compound	system	theory	remark	result
α-cristobalite SiO2(101) with 4.9 single silanols per nm²	etch step (*O)2SiF2 + COF2(g) → (*O)SiF3 + *OCOF (COF2 breaking the Si-O back bond; once the site has reacted with 1 HF), 1.63 nm² cell	transition-state theory on RPBE//r2SCAN+rVV10	r2SCAN+rVV10 missed its lab check on barriers	common logarithm of the rate in s⁻¹ per empty site for crossing the barrier from the gas at 1 Torr and 25 °C -38.1; common logarithm of the rate in s⁻¹ per empty site for crossing the barrier from the gas at 1 Torr and 250 °C -21.6; common logarithm of the rate in s⁻¹ per empty site for crossing the barrier from the gas at 1 Torr and 600 °C -12.6
Si(111), with one H on each top Si atom	etch step (*Si)GeH2F + HF(g) → *SiH + GeH2F2(g) (HF breaking the last Ge-Si back bond), 1.15 nm² cell	transition-state theory on ωB97M-V//r2SCAN+rVV10 with a CCSD(T) cluster correction	r2SCAN+rVV10 missed its lab check on barriers	log10 of the pseudo-first-order rate constant in s⁻¹ per free site, from the gas at 1 Torr and 25 °C -26.2; log10 of the pseudo-first-order rate constant in s⁻¹ per free site, from the gas at 1 Torr and 250 °C -13.8; log10 of the pseudo-first-order rate constant in s⁻¹ per free site, from the gas at 1 Torr and 600 °C -7.1; base-10 logarithm of the forward rate constant in s⁻¹ at 25 °C, with the adsorbed state as the initial state -22.3; base-10 logarithm of the forward rate constant in s⁻¹ at 250 °C, with the adsorbed state as the initial state -7.6; base-10 logarithm of the forward rate constant in s⁻¹ at 600 °C, with the adsorbed state as the initial state 0.3